DFT results

bixbyite indium oxide, Te-on-O substitution, charge +1, spin 1/2, about C1 symmetry, nucleus: In with 5 O at 2.08 to 2.28 Å and 1 Te at 3.06 Å, 3.06 Å from the atom with the most spin; HSE06 (remark: this charge is never the stable one); quadrupolar coupling constant C$_{Q}$ of ¹¹⁵In 172 MHz; EFG asymmetry parameter η 0.57; spin density integrated over the atom's Voronoi cell 0.086 electrons; s-projected spin magnetization within the atom's PAW sphere 0.020 electrons; atomic p spin population ρ$_{p}$ (PAW sphere) 0.017 electrons; atomic d spin population ρ$_{d}$ (PAW sphere) 0.009 electrons